Calculated properties

bare α-quartz SiO2(0001), closed by siloxane bridges, recoil ejection of O from the surface, kick 25° from the outward normal at a random open azimuth to the O atom, which has 2 O-Si bonds to the surface and is outermost, 1.44 nm² cell at 0 K | r2SCAN meta-GGA | mean length of its O-Si bonds to the surface (before the kick) 1.61 Å | Bader charge of the kicked O (before the kick) -1.61 e | mean Bader charge of the Si bonded to it (before the kick) 3.22 e